Calculated properties

ordered Cd$_{0.5}$Zn$_{0.5}$S in Pna2$_{1}$, no. 33
functional: r²SCAN+rVV10
D$_{calc}$: 4.57 g cm⁻³
E$_{hull}$ (compound itself excluded from the hull): 4 meV per atom
atomization energy per atom: 3.15 eV atom⁻¹

TiRe$_{2}$B$_{4}$ in Immm, no. 71
functional: DFT (r2SCAN)
D$_{calc}$: 11.85 g cm⁻³
E$_{hull}$ (compound itself excluded from the hull): 134 meV per atom
atomization energy per atom: 6.91 eV atom⁻¹
total density of states (TDOS) at E$_{F}$: 0.28 per eV per atom

ordered Sn$_{0.5}$Ge$_{0.5}$O$_{2}$ in Cmmm, no. 65
functional: DFT (r2SCAN)
D$_{calc}$: 6.62 g cm⁻³
E$_{hull}$ (compound itself excluded from the hull): 51 meV per atom
atomization energy per atom: 4.88 eV atom⁻¹

L12 Co$_{3}$Al
functional: DFT (r2SCAN)
D$_{calc}$: 7.35 g cm⁻³
E$_{hull}$ (compound itself excluded from the hull): 102 meV per atom
atomization energy per atom: 4.59 eV atom⁻¹
total density of states (TDOS) at E$_{F}$: 0.55 per eV per atom

NaSr$_{3}$Be$_{3}$(BO$_{3}$)$_{3}$F$_{4}$ in R3m, no. 160
functional: DFT (r2SCAN)
D$_{calc}$: 3.52 g cm⁻³
E$_{hull}$ (compound itself excluded from the hull): 44 meV per atom
atomization energy per atom: 6.01 eV atom⁻¹

Mo$_{2}$Ge$_{2}$C in P6$_{3}$/mmc, no. 194
functional: DFT (r2SCAN)
D$_{calc}$: 7.89 g cm⁻³
atomization energy per atom: 5.33 eV atom⁻¹
total density of states (TDOS) at E$_{F}$: 0.426 per eV per atom

Sc$_{15}$Zr$_{21}$B$_{4}$C$_{36}$ in P4mm, no. 99
functional: DFT (r2SCAN)
D$_{calc}$: 5.24 g cm⁻³
E$_{hull}$ (compound itself excluded from the hull): 38 meV per atom
atomization energy per atom: 7.11 eV atom⁻¹
total density of states (TDOS) at E$_{F}$: 0.18 per eV per atom

Rh$_{2}$Ir$_{2}$Si$_{3}$Sb in P2$_{1}$/c, no. 14
functional: DFT (r2SCAN)
D$_{calc}$: 10.94 g cm⁻³
E$_{hull}$ (compound itself excluded from the hull): 13 meV per atom
atomization energy per atom: 5.93 eV atom⁻¹
total density of states (TDOS) at E$_{F}$: 0.18 per eV per atom

AgMo$_{3}$O$_{10}$ in Pnna, no. 52
functional: r²SCAN+U
D$_{calc}$: 3.24 g cm⁻³
E$_{hull}$ (compound itself excluded from the hull): 87 meV per atom

MgIn$_{2}$As$_{2}$ in P6$_{3}$/mmc, no. 194
functional: hybrid DFT (HSE06)
D$_{calc}$: 5.40 g cm⁻³
E$_{hull}$ (compound itself excluded from the hull): 75 meV per atom

MgVN$_{2}$ in P2/c, no. 13
functional: DFT (r2SCAN)
D$_{calc}$: 4.57 g cm⁻³
E$_{hull}$ (compound itself excluded from the hull): 23 meV per atom
atomization energy per atom: 5.17 eV atom⁻¹

PdPtBi$_{2}$ in Cmcm, no. 63
functional: DFT (r2SCAN)
D$_{calc}$: 13.56 g cm⁻³
E$_{hull}$ (compound itself excluded from the hull): 141 meV per atom
atomization energy per atom: 3.74 eV atom⁻¹
total density of states (TDOS) at E$_{F}$: 0.41 per eV per atom

Mg$_{16}$TeSe$_{12}$S$_{3}$ in P6$_{3}$/mmc, no. 194
functional: DFT (r2SCAN)
D$_{calc}$: 3.97 g cm⁻³
E$_{hull}$ (compound itself excluded from the hull): 46 meV per atom
atomization energy per atom: 3.59 eV atom⁻¹

Zr$_{7}$As$_{8}$ in Fm$\bar{3}$m, no. 225
functional: r²SCAN+rVV10
D$_{calc}$: 6.48 g cm⁻³
E$_{hull}$ (compound itself excluded from the hull): 39 meV per atom
atomization energy per atom: 5.66 eV atom⁻¹
total density of states (TDOS) at E$_{F}$: 0.42 per eV per atom

HgZnSn$_{2}$P$_{4}$ in I$\bar{4}$, no. 82
functional: r²SCAN+rVV10
D$_{calc}$: 5.50 g cm⁻³
E$_{hull}$ (compound itself excluded from the hull): 25 meV per atom
atomization energy per atom: 3.07 eV atom⁻¹

LiSrSc$_{2}$Zn$_{6}$ in R3m, no. 160
functional: r²SCAN+rVV10
D$_{calc}$: 5.01 g cm⁻³
atomization energy per atom: 2.51 eV atom⁻¹
total density of states (TDOS) at E$_{F}$: 0.51 per eV per atom